* cubic Co4GeSi7 [No. 215], P in dilute solid solution: r²SCAN P solution enthalpy -0.74 eV, ΔH_sol(P) at saturation -0.30 eV, ΔV per P atom -3.9 Å³, solution enthalpy difference (at saturation minus from the element) 0.44 eV
* cubic Ni2GaGe3 [No. 224], P in dilute solid solution: r²SCAN P solution enthalpy -0.05 eV, ΔH_sol(P) at saturation 0.64 eV, ΔV per P atom -2.5 Å³, solution enthalpy difference (at saturation minus from the element) 0.69 eV
* monoclinic KSn2Ge3 [No. 12], P in dilute solid solution: r²SCAN P solution enthalpy 0.10 eV, ΔH_sol(P) at saturation 0.73 eV, ΔV per P atom -3.6 Å³, solution enthalpy difference (at saturation minus from the element) 0.62 eV
* Ni4GeSi7 [P-43m], dilute P solute: GGA-PBEsol P solution enthalpy 0.05 eV, ΔH_sol(P) at saturation 0.29 eV, ΔV per P atom -1.8 Å³, solution enthalpy difference (at saturation minus from the element) 0.24 eV